amorphous gallium-zinc oxide (1:1 Ga:Zn), O atom (neighbours Ga at 1.84 Å (which has 4 O), Ga at 1.85 Å (4 O), Ga at 2.01 Å (5 O)), undefected host, quenched structure no. 2, broadening width 1 eV, energies corrected to reproduce the experimental peak in ZnO by LAK with a full core hole on r2SCAN geometries (remark: such values missed their lab check; a learned potential made the glass) => O K-edge absorption threshold (taken at a cross-section of 0.25 Mb) 533.11 eV, E_centroid (O K-edge XAS, 528–548 eV) 538.81 eV, photon energy at the only peak of the oxygen K-edge X-ray absorption spectrum 534.9 eV